- monolayer HfSe2 on a polar monolayer of CuBiP2Se6, √3×√3 on 1×1 cells, rotated by 30°, the polar layer strained to fit, the polar layer's dipole away from HfSe2, which lies on its side without the Cu: rev-vdW-DF2 (remark: not checked against measurements) VBM relative to the vacuum level above -5.690 eV, conduction band minimum relative to the top vacuum level -5.167 eV
- bilayer of GaSe-type Ga2SSe (Se-Ga-Ga-S from the bottom) on GaSe in AbbA CbbC stacking, stacking notation starts at the bottom, capitals mark anions, common in-plane lattice imposed on the layers: r2SCAN+rVV10 (remark: not checked against measurements) valence band edge E_v relative to the upper vacuum level (at fractional position 0.17 along the line from Γ to K) -6.009 eV, VBM weight on layer 1 from the bottom 48 %, VBM weight on layer 2 from the bottom 52 %, E_CBM(Γ) − E_vac (top side) -3.886 eV, projected weight of the lowest-energy conduction band state on layer 1 from the bottom 21 %, projected weight of the lowest-energy conduction band state on layer 2 from the bottom 79 %